Simulation summary

* InGaZnO$_4$ in the amorphous state, H atom (of a hydroxyl; nearest O at 0.984 and 1.71 Å; its O has Ga at 1.96 Å (which has 4 O), Zn at 2.16 Å (4 O), Ga at 2.17 Å (5 O)) at interstitial H (charge -1; as a hydroxyl; nearest metals Zn at 2.3 Å, Ga at 2.3 Å, Ga at 2.5 Å, Ga at 2.6 Å and Zn at 2.9 Å): HSE06 on r2SCAN geometries (remark: such values missed their lab check, which had only other elements; a learned potential made the glass; it may ionize in a larger cell; metals trap two of the electrons, and in HSE06 such forms are almost never as stable as charge +1) ²H quadrupolar coupling constant (C_Q) 0.236 MHz, asymmetry η$_Q$ of the quadrupole coupling tensor 0.02